compound & symmetry & functional & remark & result \\
\hline
ScAlSe3 & Pnma & r2SCAN+rVV10 & - & nearest neighbours (Al–Se) 2.38 Å; nearest neighbours (Sc–Se) 2.65 Å \\
ScHf2Fe & No. 63 & DFT-r2SCAN & metallic, and in good metals electrons carry most of the heat & bulk over shear modulus 3.02; longitudinal sound speed 3.76 km/s; transverse sound speed 1.80 km/s; mean sound speed 2.03 km/s; Debye temperature 223 K; minimum lattice thermal conductivity 0.56 W/(m K) \\
Cs2MgMnBr6 & R-3m & DFT-HSE06 & - & calculated least direct gap 4.21 eV \\
α-TiPd & - & DFT-r2SCAN & - & states at the Fermi level per eV per atom of its element (Ti 3d) 1.35; states at the Fermi level per eV per atom of its element (Pd 4d) 0.20 \\
Y2AgZn4Ga3 & P-4m2 & DFT-r2SCAN & - & interband ε2 (0.5 eV) 68; interband ε2 (0.75 eV) 42; interband ε2 (1 eV) 25; interband ε2 (1.25 eV) 19; interband ε2 (1.5 eV) 18; interband ε2 (2 eV) 16 \\
Sc4ZnGaAl2 & No. 166 & DFT-r2SCAN & - & volume 19 Å³/atom \\
LaRh6In5 & No. 65 & DFT-r2SCAN & - & field gradient Vzz (La) 4.92 ×10²¹ V/m²; field gradient's asymmetry (La) 0.27; quadrupole coupling size (La) 24.5 MHz; highest NQR line (La) 5.22 MHz \\
Ba2NiCuAs2 & No. 187 & DFT-r2SCAN & - & spin polarisation of current -2 % \\